DFT results

We ran DFT-PBEsol on Ca substituting for Rb in RbICl in P-1 (1 in 10) and found that its a is 4.540 Å, its unit-cell parameter b is 4.530 Å, its length of lattice vector c is 11.32 Å, its average distance from the dopant site to its 5 nearest neighbors is 2.723 Å and its lattice volume change on a per-atom basis is -2.836 %.
When palladium on the gold site in tetragonal MgAuCu₂ in I4/mmm (x_Pd = 11.1%) is calculated with DFT-r2SCAN, the a is 3.843 Å, the length of lattice vector c is 7.743 Å, the average distance from the dopant site to its 12 nearest neighbors is 2.697 Å and the lattice volume change on a per-atom basis is -0.484 %.
We ran DFT-r2SCAN on V3C2 in R-3c and found that its a is 5.061 Å, its length of lattice vector c is 13.75 Å, its crystallographic density Dx is 5.777 g cm⁻³, its nearest-neighbor distance averaged over all atoms is 1.995 Å and its shortest interatomic distance is 1.995 Å.
When zinc on the aluminum site (site 2 of 5) in tetragonal RuPtNi₃Al₅ in P4mm (sublattice concentration 1/20) is calculated with DFT-r2SCAN, the a is 2.973 Å, the length of lattice vector c is 14.26 Å, the average distance from the dopant site to its 14 nearest neighbors is 2.689 Å and the lattice volume change on a per-atom basis is -0.049 %.
We ran DFT-r2SCAN on lead on the antimony site (4-fold site) in orthorhombic BaPdZnSb₂ in Cmme (sublattice concentration 1/12) and found that its a is 6.795 Å, its unit-cell parameter b is 6.782 Å, its length of lattice vector c is 11.02 Å, its average distance from the dopant site to its 4 nearest neighbors is 2.827 Å and its lattice volume change on a per-atom basis is 0.331 %.
When orthorhombic Mn₆WCr in Amm2 is calculated with DFT-PBEsol, the a is 4.001 Å, the unit-cell parameter b is 5.681 Å, the length of lattice vector c is 8.032 Å, the crystallographic density Dx is 10.29 g cm⁻³, the nearest-neighbor distance averaged over all atoms is 2.409 Å and the mean bond length at the Cr site for 14-fold coordination is 2.623 Å.
We ran DFT-r2SCAN on trigonal In₅GaP₄As₂ in P3m1 and found that its a is 4.162 Å and its length of lattice vector c is 20.55 Å.
We ran DFT-r2SCAN on lithium on the copper site in cubic Pd₂CuAs in Fm3̄m (sublattice concentration 1/8) and found that its a is 6.125 Å, its average distance from the dopant site to its 8 nearest neighbors is 2.681 Å and its lattice volume change on a per-atom basis is -0.050 %.
We ran DFT-PBEsol on tetragonal Ir₂CoNi in I4̄m2 and found that its a is 3.610 Å, its length of lattice vector c is 7.462 Å, its crystallographic density Dx is 17.15 g cm⁻³, its nearest-neighbor distance averaged over all atoms is 2.553 Å and its shortest interatomic distance is 2.553 Å.
We ran DFT-r2SCAN on tetragonal Pt₂CuIn in I4/mmm and found that its a is 4.063 Å and its length of lattice vector c is 7.468 Å.
We ran DFT-r2SCAN on monoclinic In₂Al₂N₃P in Pm and found that its a is 5.589 Å, its unit-cell parameter b is 3.430 Å and its length of lattice vector c is 12.30 Å.
We ran DFT-HSE06 on K2CdCl4 in C2/m and found that its a is 13.65 Å, its unit-cell parameter b is 4.058 Å, its length of lattice vector c is 8.274 Å, its crystallographic density Dx is 2.769 g cm⁻³, its nearest-neighbor distance averaged over all atoms is 2.778 Å and its conventional unit cell angle β is 119.6 °.
Measurements on TaB2 (P6/mmm) find a = 3.098, c = 3.241 Å (AlB2 type). When AlB2-type tantalum diboride in P6/mmm is calculated with DFT-r2SCAN, the a is 3.087 Å and the length of lattice vector c is 3.312 Å.
When tellurium on the titanium site in cubic strontium titanate (sublattice concentration 1/7) is calculated with DFT-r2SCAN, the a is 3.962 Å, the average distance from the dopant site to its 6 nearest neighbors is 2.099 Å and the lattice volume change on a per-atom basis is 3.772 %.
In experiments on BaGeO3 (hexagonal), the density is 4.73 g/cm³. When BaGeO3 in P212121 is calculated with DFT-r2SCAN, the a is 4.618 Å, the unit-cell parameter b is 5.739 Å, the length of lattice vector c is 12.88 Å, the crystallographic density Dx is 5.019 g cm⁻³, the nearest-neighbor distance averaged over all atoms is 1.926 Å and the mean bond length at the Ge site for 4-fold coordination is 1.769 Å.
When cobalt on the iridium site in rhombohedral Y₂IrNi₃ in R3̄m (sublattice concentration 1/4) is calculated with DFT-r2SCAN, the a is 5.049 Å, the length of lattice vector c is 12.74 Å, the average distance from the dopant site to its 6 nearest neighbors is 2.523 Å and the lattice volume change on a per-atom basis is -0.880 %.
We ran DFT-r2SCAN on bromine on the selenium site in tetragonal HgZnSe₂ in P4̄m2 (sublattice concentration 1/16) and found that its a is 4.182 Å, its length of lattice vector c is 6.061 Å, its average distance from the dopant site to its 4 nearest neighbors is 2.878 Å and its lattice volume change on a per-atom basis is 2.264 %.
When silicon on the gallium site (site 1 of 4) in rhombohedral Ga₄AlP₃As₂ in R3m (sublattice concentration 1/16) is calculated with DFT-r2SCAN, the a is 3.929 Å, the length of lattice vector c is 47.63 Å, the average distance from the dopant site to its 4 nearest neighbors is 2.355 Å and the lattice volume change on a per-atom basis is -0.225 %.
When rhombohedral As₁₄BeTe₂₀ in R3̄ is calculated with r2SCAN+D3(BJ), the a is 10.48 Å and the length of lattice vector c is 29.99 Å.
We ran DFT-r2SCAN on silicon on the germanium site (9-fold site) in monoclinic CuCo₂Ge₂ in P2/c (sublattice concentration 1/12) and found that its a is 3.831 Å, its unit-cell parameter b is 6.601 Å, its length of lattice vector c is 4.943 Å, its average distance from the dopant site to its 9 nearest neighbors is 2.468 Å and its lattice volume change on a per-atom basis is -0.640 %.
We ran DFT-r2SCAN on Sn substituting for Al in delafossite AgAlO2 in R-3m (1 in 7) and found that its a is 2.919 Å, its length of lattice vector c is 18.88 Å, its average distance from the dopant site to its 6 nearest neighbors is 2.055 Å and its lattice volume change on a per-atom basis is 5.468 %.
When molybdenum on the platinum site in pyrite-type platinum pernitride (sublattice concentration 1/16) is calculated with DFT-r2SCAN, the a is 4.836 Å, the average distance from the dopant site to its 6 nearest neighbors is 2.120 Å and the lattice volume change on a per-atom basis is 0.986 %.
Experiment gives InSbSe3 (α, orthorhombic) a density of 6.07 g/cm³. We ran HSE06+D3 on trigonal InSbSe₃ in P3m1 and found that its a is 3.988 Å, its length of lattice vector c is 9.661 Å, its crystallographic density Dx is 5.907 g cm⁻³, its nearest-neighbor distance averaged over all atoms is 2.746 Å and its average layer-to-layer distance is 9.661 Å.
When selenium on the sulfur site (next to 2 S) in monoclinic KTlS₃ in Cc (sublattice concentration 1/24) is calculated with DFT-HSE06, the a is 7.274 Å, the unit-cell parameter b is 10.37 Å, the length of lattice vector c is 7.421 Å, the average distance from the dopant site to its 2 nearest neighbors is 2.225 Å and the lattice volume change on a per-atom basis is 0.323 %.